Calculated properties

2H-molybdenum diselenide, Ag on the Mo site (Ag_Mo) by DD-RSH-CAM => nearest-neighbour distance dNN of Ag (neighbour: Se), charge +1 2.61 angstrom, off-center displacement of Ag (charge state +1) 0.29 angstrom, nearest-neighbour distance dNN of Ag (neighbour: Se), charge 0 2.50 angstrom, off-center displacement of Ag (charge state 0) 0.37 angstrom, nearest-neighbour distance dNN of Ag (neighbour: Se), charge -1 2.57 angstrom, off-center displacement of Ag (charge state -1) 0.31 angstrom